First-principles data

Within DD-RSH-CAM, Sc_Zn in ordered Mg0.125Zn0.875Se in No. 216 (ordered-alloy cell, site 4b, Se coordination number 4, mean interatomic distance to these Se atoms 2.47 Å) is found to have a distance from the Sc atom to its nearest neighbour, Se (charge +1) of 2.56 Å, a displacement of the Sc atom from the lattice site (charge +1) of 0.03 Å, a distance from the Sc atom to its nearest neighbour, Se (charge 0) of 2.63 Å and a displacement of the Sc atom from the lattice site (charge 0) of 0.01 Å.

Within DD-RSH-CAM, Sc_Cd in wurtzite CdSe is found to have a distance from the Sc atom to its nearest neighbour, Se (charge +1) of 2.57 Å and a displacement of the Sc atom from the lattice site (charge +1) of 0.02 Å.